ordered Ga0.125Al0.875N (Cm), Cd substituting for Ga, ordered alloy | HSE06 (remark: a lower state may be missing; not checked against measurements) | zero-phonon line for electron capture in charge state 0: 4.27 eV | structural relaxation energy after a defect of charge 0 captures an electron: 0.56 eV | ⟨ħω⟩ (e⁻ capture, initial q = 0): 76 meV | lower-bound Huang-Rhys factor for capture of an electron by the defect with charge 0: 7.4 | configuration-coordinate crossing-point barrier for electron capture by the 0 charge state: 6.14 eV | PL peak position for radiative electron capture by the 0 charge state: 3.71 eV
α-cristobalite SiO2 (101) with silanol number α_OH = 4.9 nm⁻² (single silanols), surface O atom (bonded to Si; accepting an H bond from N, accepting 2 H bonds from O; 0.3 Å below the adsorbate-free surface's top heavy atom) beside reacted N,N'-dimethylacetamidine (turned into C4H11N2 (with H from the slab, with no bond to the surface)), 0.61 nm⁻² coverage | HSE06 ΔSCF on r2SCAN+rVV10 geometries (remark: its lab check passed, but had no case like this; other products may be lower) | O 1s core ionization energy (relative to the vacuum level of the surface with no adsorbate, calibrated using one experimental peak): 535.43 eV | O 1s binding energy shift relative to the substrate peak: -2.52 eV
intralayer Ni interstitial in free-standing monolayer 1T-PtSe2 | r2SCAN+rVV10 | thermodynamically stable charge state with the Fermi level at mid-gap: 0.00 e
hydroxylated β-Ga2O3(010), with 5.8 terminal OH and 5.8 bridging OH per nm², after replacing 0.7 OH per nm² by Br, 1.37 nm² cell | RPBE//r2SCAN+rVV10 | vacuum-level shift ΔE_vac from the unmodified surface, with the slab-interior potential as reference: 0.32 eV